Computed values

| formula | symmetry | functional | result |
|---|---|---|---|
| Mo2MgO4 | Fd-3m | r²SCAN+U+rVV10 | D_calc 5.54 g/cm3; ΔE vs. competing phases 6 meV/atom |
| SrMgSi2N4 | P-62c | r2SCAN meta-GGA | D_calc 3.42 g/cm3; cohesion energy 5.30 eV/atom |
| Ir2YB | P6_222 | DFT (PBE) | D_calc 12.65 g/cm3; ΔE vs. competing phases 85 meV/atom; cohesion energy 6.96 eV/atom; N(E_F) 0.56 per eV per atom |
| Mn3O5 | P-1 | r²SCAN+U | D_calc 4.75 g/cm3 |